Calculated properties

Calculations on Tl2MoF5 in C2/c (anion: F) with r2SCAN+U yield an energy of hydrolysis to HF of 0.50 eV per H₂O.